[r2SCAN+rVV10] cluster of 6 Re atoms on the bare NiAl(110) surface, most stable configuration found, no reaction with the surface (remark: this method missed its lab check; the program warned about an electronic state): energy to detach one atom as an isolated adatom = 2.69 eV
[rev-vdW-DF2] a 5-atom Cu cluster on α-cristobalite SiO2(101) with 2.4 OSiMe3 and 2.4 OH per nm², lowest form found, unreacted with the surface (remark: the same calculation in r2SCAN+rVV10 missed its lab check; an atom lies within the surface; may include a change of the surface itself; includes the cost of raising sunken adatoms to the surface; rests on an intact structure that is metastable against reacting with the surface; a cluster changed between flat and heaped in this method; the flat form isn't level): energy to detach one atom as an isolated adatom = 1.57 eV
[r2SCAN+rVV10] adsorbed iron cluster of 4 atoms on single-layer WS₂, most stable configuration found, no reaction with the surface (remark: this method missed its lab check; rests on an intact structure that is metastable against reacting with the surface): energy to detach one atom as an isolated adatom = 1.79 eV, energy to split into adsorbed clusters of 2 and 2 atoms = 2.64 eV
[GGA-PBEsol] a 4-atom Ni cluster on Si(111), with one CH3 on each top Si atom, lowest form found, unreacted with the surface (remark: the same calculation in r2SCAN+rVV10 missed its lab check; an atom lies within the surface; may include a change of the surface itself; the lowest form lies wholly beneath the top layer; the flat form isn't level): energy to detach one atom as an isolated adatom = 0.56 eV
[GGA-PBEsol] Nb_3 cluster on β-Si₃N₄(10-10) with 4.5 NH₂ and 4.5 NH groups per nm², most stable configuration found, no reaction with the surface (remark: the same calculation in r2SCAN+rVV10 missed its lab check; may include a change of the surface itself; rests on an intact structure that is metastable against reacting with the surface; the flat form isn't level): energy to detach one atom as an isolated adatom = 4.10 eV
[GGA-PBEsol] 3-atom cobalt nucleus on the clean α-MoO₃(010) surface, most stable configuration found, no reaction with the surface (remark: the same calculation in r2SCAN+rVV10 missed its lab check; an atom lies within the surface; may include a change of the surface itself; includes the cost of raising sunken adatoms to the surface): energy to detach one atom as an isolated adatom = -0.59 eV